Simulation summary

Within DFT-r2SCAN, the W_{Hf}-H_{i} complex in HZO (space group Pc) (net spin 2 μB at charge +1 and 1 μB at charge 0, in a metastable form at charge +1) (remark: a lower electronic state was found; one vibration describes it poorly; the host also self-traps holes; such barriers missed their lab check, and real ones can be far lower) is found to have a classical capture barrier from the configuration-coordinate curves (hole capture at charge 0) of 0.00 eV.